{"compound": "reaction of [Au(H2O)4]³⁺ with C6H5N3 in water to yield [Au(C6H5N3)(H2O)3]³⁺ and H2O", "system": "ligand, in any protonation state: benzotriazole", "method": "DLPNO-CCSD(T)/CBS//B3LYP-D4 plus ωB97M-V/SMD solvation with no outer waters", "remark": "the same calculation in ωB97M-V/SMD missed its lab check; the method's mean absolute error on like measurements is 9.5 log units", "base-10 logarithm of the binding constant K at 25 °C": 13.5}
{"compound": "gaseous RuOI2", "system": "name: diiodooxoruthenium", "method": "binary-encounter-Bethe (BEB) theory on Hartree-Fock orbitals with an ωB97M-V threshold", "remark": "not checked against measurements; Hartree-Fock's electronic state may differ from DFT's; a ground state's spin is unsure", "total ionization cross section at an incident electron energy of 10 eV [Å²]": 0.204, "total ionization cross section at an incident electron energy of 12 eV [Å²]": 1.25, "total ionization cross section at an incident electron energy of 15 eV [Å²]": 3.73, "total ionization cross section at an incident electron energy of 20 eV [Å²]": 7.31, "total ionization cross section at an incident electron energy of 30 eV [Å²]": 11.7, "total ionization cross section at an incident electron energy of 50 eV [Å²]": 14.7}
{"compound": "reaction AlH(Cp)* → Al(Cp)* + H* on Al-terminated RuAl(100)", "method": "harmonic transition-state theory on RPBE//rev-vdW-DF2", "log10(k1/s⁻¹), forward step, T = 200 °C": 10.9, "log10(k1/s⁻¹), forward step, T = 300 °C": 11.4, "log10(k1/s⁻¹), forward step, T = 400 °C": 11.7, "log10 of the reverse reaction rate per site in s⁻¹ at unit coverages and 300 °C": 12.5}
{"compound": "gas-phase ligand exchange MoO2Br2 + Al(N(CH3)2)3 → MoO2(N(CH3)2)Br + Al(N(CH3)2)2Br", "method": "PBE0-D3(BJ)//ωB97X-D3(BJ)", "remark": "not checked against measurements", "enthalpy change of the reaction at 298 K [kJ mol⁻¹]": -71.4}
{"compound": "the gas-phase dissociative ionization e⁻ + ZrCl2I → ZrCl2⁺ + I + 2 e⁻", "method": "B2GP-PLYP-D3(BJ)//ωB97X-D3(BJ)", "remark": "not checked against measurements", "minimum energy thermochemically required for the reaction at 0 K [eV]": 11.14}
{"compound": "C40 NbSi2", "space_group": "P6222", "system": "Fuchs–Sondheimer p = 0, no grain-boundary scattering, averaged over orientations", "method": "r²SCAN + a Boltzmann size-effect model", "remark": "not checked against measurements; its bulk resistivity comes from a calculation that missed its lab check", "film resistivity ρ at t = 5 nm, T = 295 K [micro-ohm cm]": 55.2, "film resistivity ρ at t = 10 nm, T = 295 K [micro-ohm cm]": 44.4, "film resistivity ρ at t = 20 nm, T = 295 K [micro-ohm cm]": 38.8, "film resistivity ρ at t = 50 nm, T = 295 K [micro-ohm cm]": 35.5}
{"compound": "polar orthorhombic ZrO2 (space group 29) with a cation-site Sn fraction of 6.25%", "system": "fully relaxed, one Zr30Sn2O64 SQS, uniform shift-across (SA) switching path through Pbcm, O passing through the cation planes", "method": "r²SCAN+rVV10", "remark": "not checked against measurements", "energy barrier for polarization reversal [meV per formula unit]": 129.5, "relative energy of the reversed state (initial state = 0, dopants not redistributed) [meV per formula unit]": 0.2, "spontaneous polarization Ps (half the switched charge along c) [μC/cm2]": 68.5}
{"compound": "the reaction Sc(CH3CH(CH2)CH3)Cl2* → Sc(CH3C(CH2)CH3)Cl2* + H* on Al/Sc-terminated Al3Sc(111)", "method": "r²SCAN+rVV10//rev-vdW-DF2", "remark": "the same calculation in rev-vdW-DF2 missed its lab check; the barrier may be too low, as DFT didn't follow the whole path", "intrinsic activation energy of the surface step, from the adsorbed reactant [eV]": 0.58}
{"compound": "gas-phase dissociative electron attachment e⁻ + Ta(NtBu)(NMe2)3 → Ta(NMe2)3⁻ + NtBu", "method": "r²SCAN-D4//ωB97X-D3(BJ)", "remark": "not checked against measurements", "minimum energy thermochemically required for the reaction at 0 K [eV]": 6.11}
{"compound": "adlayer of atomic N on Mo/N-terminated β-Mo2N(001)", "system": "slab cell with a surface area of 1.08 nm²", "method": "r²SCAN+rVV10//rev-vdW-DF2", "remark": "not checked against measurements; lies above a mixture of thinner and denser layers in rev-vdW-DF2", "average formation energy per adsorbate with respect to N2 gas, 3.7 adsorbates/nm² [eV]": -1.24}
{"compound": "wurtzite BeO", "space_group": "P63mc", "system": "O monovacancy, most stable configuration of each charge state", "method": "HSE06", "remark": "not checked against measurements", "change in defect formation energy at -1.5% volumetric strain under hydrostatic deformation, charge state 0 [meV]": -44, "change in defect formation energy at +1.5% volumetric strain under hydrostatic deformation, charge state 0 [meV]": 37, "ΔE_form (-2% biaxial strain, (001) plane, q = 0) [meV]": -112, "ΔE_form (+2% biaxial strain, (001) plane, q = 0) [meV]": 52, "strain-induced shift in formation energy for charge state q = 0, uniaxial stress along [100], ε = -1% [meV]": -17, "strain-induced shift in formation energy for charge state q = 0, uniaxial stress along [100], ε = +1% [meV]": 13}
{"compound": "isolated slab with 8 metal-atom layers built from bulk P21/c Hf0.5Zr0.5O2 in the (011) orientation", "system": "4 H2O adsorbed on each side of the slab per 38 Å² cell, alternating Hf and Zr cation planes", "method": "r²SCAN+rVV10", "remark": "not checked against measurements; some molecules are loosely bound and turn easily; sensitive to the arrangement of H; the k-mesh can miss a band edge", "ionization potential (IP) at the face with the higher vacuum level [eV]": 5.34, "ionization potential (IP) at the face with the lower vacuum level [eV]": 5.28, "electron affinity of the surface with the higher vacuum level [eV]": 0.99, "electron affinity Eea of the termination with the lower vacuum energy [eV]": 0.94, "calculated energy gap (counting any surface states) [eV]": 4.34}
{"compound": "the reaction H2O* + F* → HF* + OH* on Mo(110) precovered with 10.7 F per nm²", "system": "1.12 nm² cell", "method": "r²SCAN+rVV10//rev-vdW-DF2", "remark": "the same calculation in rev-vdW-DF2 missed its lab check on clean surfaces' barriers; the layer has a lower arrangement that the search missed; the layer rearranges into a higher form than its reference, and a lower one may exist", "transition-state destabilization relative to the clean surface, both energies referenced to the gas (positive = less stable) [eV]": 0.18}
{"compound": "Sn-doped monoclinic HfO2 (P21/c) with 3.12% of cation sites substituted", "system": "stress-free, Hf31SnO64 SQS supercell, one configuration", "method": "PBEsol", "⟨ε^S⟩, static relative permittivity": 18.2, "smallest principal component of the clamped static dielectric tensor": 14.9, "middle principal static relative permittivity at fixed strain": 18.8, "maximum principal value of the clamped static dielectric tensor (constant strain)": 20.8}
{"compound": "β-Si3N4", "space_group": "P63/m", "system": "defect pair of a Si monovacancy and a Ge dopant on a Si site, charge state -2, at the N site with 3 Si neighbors at 1.73 Å", "method": "r2SCAN", "Bader charge of one N atom 3.1 Å from the defect center [e]": -2.31, "average Bader charge of 2 Si atoms 3.3 Å from the defect center [e]": 3.10, "average Bader charge of 2 N atoms 3.4 Å from the defect center [e]": -2.34, "average Bader charge of 2 Si atoms 3.9 Å from the defect center [e]": 3.09, "average Bader charge of 2 Si atoms 4.3 Å from the defect center [e]": 3.10, "Bader charge of one N atom 4.8 Å from the defect center [e]": -2.34}
{"compound": "Zn(acac)2 on clean Cu(111)", "system": "undissociated, 0.67 molecules/nm²", "method": "rev-vdW-DF2", "remark": "the same calculation in r2SCAN+rVV10 missed its lab check", "E_ads (negative for stable adsorption) [eV]": -1.25}
{"compound": "splitting of surface-bound C2H2 into 2 surface-bound CH fragments on aluminum-terminated Al3Ti(110)", "method": "r²SCAN+rVV10//rev-vdW-DF2", "remark": "not checked against measurements", "ΔrE for separately adsorbed species [eV]": 0.13}
{"compound": "an isolated pair of neutral Ni and I atoms", "system": "lowest electronic state found, spin-unrestricted", "method": "scalar-relativistic r²SCAN", "net number of unpaired electrons at 0.3 Å": 3, "net number of unpaired electrons at 0.4 Å": 1, "net number of unpaired electrons at 0.45 Å": 1, "net number of unpaired electrons at 0.5 Å": 1, "net number of unpaired electrons at 0.6 Å": 1, "net number of unpaired electrons at 0.7 Å": 1}
{"compound": "gaseous Co(CO)(NO)(PH3)", "system": "name: carbonyl(nitrosyl)(phosphine)cobalt", "method": "PBE0-D3(BJ)//ωB97X-D3(BJ)", "remark": "not checked against measurements", "ionization energy (adiabatic) [eV]": 6.88, "vertical electron affinity (VEA) [eV]": 0.67, "EA_ad [eV]": 1.10, "negative-ion vertical detachment energy [eV]": 1.41}
{"compound": "hydroxylated m-ZrO2(-111) with 4.5 × 10¹⁴ bridging OH/cm²", "system": "reaction O-H* + HfCp2Me2 → O-Hf(C5H5)2Me* + CH4 (HfCp2Me2 = bis(cyclopentadienyl)dimethylhafnium), in-plane cell area 1.33 nm²", "method": "ωB97M-V//r²SCAN+rVV10", "remark": "not checked against measurements", "reaction energy from the separated reactants to the adsorbed products [eV]": -2.67, "net reaction energy with reactants and products at infinite separation [eV]": -2.59, "desorption energy of the gaseous by-product [eV]": 0.08}
{"compound": "a-InGaZnO (In:Ga:Zn = 1:3:6)", "system": "In atom (bonded to 5 O; 3.45 Å from the defect) at an O vacancy holding one H (charge +1; as H on metal; the missing O was bonded to 1 In, 1 Ga and 1 Zn; nearest metals Ga at 2.0 Å, Zn at 2.3 Å, In at 2.7 Å, Zn at 3.3 Å and Zn at 3.5 Å)", "method": "r2SCAN", "remark": "such values missed their lab check, which had only other elements; a learned potential made the glass; includes a lasting rearrangement of the glass", "C_Q(¹¹⁵In) [MHz]": 230, "asymmetry parameter η of the electric field gradient tensor": 0.37}
{"compound": "a-InGaZnO (In:Ga:Zn = 2:1:2)", "system": "O atom (bonded to 2 In and 1 Ga at 1.82 to 2.11 Å), melt-quench model no. 2, without defects", "method": "r²SCAN with semicore states", "remark": "such values missed their lab check; a learned potential made the glass", "nuclear quadrupole coupling constant C_Q of ¹⁷O [MHz]": 5.02}
{"compound": "gas-phase dissociation GaMe2(tBu)⁻ → GaMe(tBu) + CH3⁻", "method": "ωB97M-V//ωB97X-D3(BJ)", "remark": "not checked against measurements; the ion is at best metastable", "reaction energy for dissociation at 0 K [eV]": 3.14}
{"compound": "Nb(NtBu)(NEt2)3 adsorbed on hydroxylated α-Al2O3(0001), with 15.3 bridging OH per nm²", "system": "undissociated, 0.73 molecules/nm²", "method": "r²SCAN+rVV10", "surface deformation energy [eV]": 0.03, "deformation energy of the adsorbate [eV]": 0.16, "interaction energy of the deformed adsorbate and surface [eV]": -1.37, "adsorption energy contribution from nonlocal vdW correlation [eV]": -0.95}